First-principles data

Crystal & Symmetry & Functional & Compression modulus [GPa] \\
\hline
SrNb2O4 & Pbcm, No. 57 & r2SCAN & 160 \\
Ag2MgGeS4 & I-4, No. 82 & r2SCAN & 60 \\
LiSc2O3 & I4/mmm, No. 139 & r2SCAN & 172 \\
CoRhIrS4 & Imma, No. 74 & r²SCAN+rVV10 & 111 \\